{"formula": "tetragonal MnPd9Ag2", "sg": "P4/mmm", "xc": "r2SCAN", "shear modulus [GPa]": 49.8, "E-modulus [GPa]": 135, "Poisson's ratio (μ)": 0.36, "theoretical density [g/cm^3]": 11.1, "hydrostatic bulk modulus [GPa]": 161, "A_U": 1.5}
{"formula": "tetragonal BaAl11", "sg": "I4_1/amd", "xc": "r2SCAN", "400–700 nm absorption cross section per volume of a sphere in water in the small-particle limit [μm²/μm³]": 5.7, "700–1350 nm absorption cross section per volume of a sphere in water in the small-particle limit [μm²/μm³]": 1.3}
{"formula": "hexagonal Sr2Pt3Zn", "sg": "P6_3/mmc", "xc": "r2SCAN", "mean atomic volume [Å3/atom]": 20}
{"formula": "CoFeTi4S8", "sg": "P-1", "xc": "r2SCAN", "elastic constant C24 [GPa]": 3.8, "elastic constant C25 [GPa]": -4.6, "elastic constant C26 [GPa]": -13.3, "elastic constant C34 [GPa]": 0.3, "elastic constant C35 [GPa]": 10.3, "elastic constant C36 [GPa]": -5.3}
{"formula": "tetragonal YInGe2", "sg": "P4/mmm", "xc": "r2SCAN", "interband contribution to ε_2 at 3 eV": 13, "interband contribution to ε_2 at 5 eV": 6.5}
{"formula": "trigonal Cs2LiRuI6", "sg": "P-3m1", "xc": "HSE06", "computed band-gap energy [eV]": 1.8}
{"formula": "tetragonal CrRuIr2", "sg": "P4/mmm", "xc": "r2SCAN", "mean atomic volume [Å3/atom]": 14}
{"formula": "tetragonal Ba4Bi2N", "sg": "I4/mmm", "xc": "r2SCAN+rVV10", "logarithmic volume derivative of the magnetic moment": -0.06, "hydrostatic bulk modulus [GPa]": 35.1}